Computed values

We ran r2SCAN on scheelite-type NaTcO4 in I41/a and found that its net magnetic moment is 0.00 μB per atom.
We ran r2SCAN on LiNb₃O₃ in Pm-3m and found that its net magnetic moment is 0.00 μB per atom.
When NaBaSb in Pnma is calculated with r2SCAN+rVV10, the net magnetic moment is 0.00 μB per atom.
We ran PBE on Na2CuH3 in P-62m and found that its net magnetic moment is 0.00 μB per atom.
When CrVO5 in P4/n is calculated with r2SCAN+U, the net magnetic moment is 0.00 μB per atom.
We ran r2SCAN+rVV10 on HfPdGe in Pnma and found that its net magnetic moment is 0.00 μB per atom.
When B₄O₅Cl₂ in C2 is calculated with r2SCAN+rVV10, the net magnetic moment is 0.00 μB per atom.
When UPt₃ in P6₃/mmc is calculated with r2SCAN, the net magnetic moment is 0.47 μB per atom.
When CeNiSi in I4₁md is calculated with r2SCAN, the net magnetic moment is 0.20 μB per atom.
We ran r2SCAN on Chevrel-phase TlMo₆S₈ (remark: the magnetic order is undecided) and found that its net magnetic moment is 0.08 μB per atom.
When YNi4In in F-43m is calculated with r2SCAN+rVV10, the net magnetic moment is 0.00 μB per atom.
We ran r2SCAN on gallium arsenate (GaAsO₄) in P-42₁m and found that its net magnetic moment is 0.00 μB per atom.
When Li₂PdCl₆ in R-3 is calculated with vdW-DF-cx, the net magnetic moment is 0.00 μB per atom.
We ran r2SCAN+rVV10 on Ca₃AsCl₃ in Pm-3m and found that its net magnetic moment is 0.00 μB per atom.
We ran r2SCAN on ordered Mg₀.₇₅Zn₀.₂₅O in P4/mmm and found that its net magnetic moment is 0.00 μB per atom.
When zinc disulfide (ZnS₂) in P2₁2₁2₁ is calculated with r2SCAN, the net magnetic moment is 0.00 μB per atom.